DFT results

Task: estimate the r²SCAN+rVV10 result for (Be, W) co-doped rutile TiO₂ with 1 Be and 1 W on Ti sites in 16 formula units (relaxed to zero stress, lowest-energy configuration sampled, SG P1) (remark: not checked against measurements; the rutile cell is partly reconstructed; the rutile cell can't hold a distortion that may lower it).
Answer: mean bond distance around Ti 1.944 Å, shortest bond distance involving titanium 1.792 Å, CN_eff(Ti) 5.7, maximum displacement of titanium atoms from their ideal sites 0.22 Å, mean bond distance around W 1.893 Å and shortest bond distance involving tungsten 1.771 Å

Task: estimate the r²SCAN+rVV10 result for a periodic anatase TiO₂/SnO₂ (001) heterostructure (2 cation layers alternating with 1, no applied stress, I41/amd space group) (remark: not checked against measurements).
Answer: mean bond distance around Ti 1.961 Å, shortest bond distance involving titanium 1.949 Å, CN_eff(Ti) 6, maximum displacement of titanium atoms from their ideal sites 0.08 Å, mean bond distance around Sn 2.027 Å and shortest bond distance involving tin 1.993 Å

Task: estimate the r²SCAN+rVV10 result for anatase TiO₂ co-doped with 1 Nd on Ti and 1 F on O sites per 16 formula units (relaxed to zero stress, lowest-energy configuration sampled, SG P1) (remark: not checked against measurements).
Answer: mean bond distance around Ti 1.941 Å, shortest bond distance involving titanium 1.805 Å, CN_eff(Ti) 5.8, maximum displacement of titanium atoms from their ideal sites 0.25 Å, mean bond distance around Nd 2.282 Å and shortest bond distance involving neodymium 2.195 Å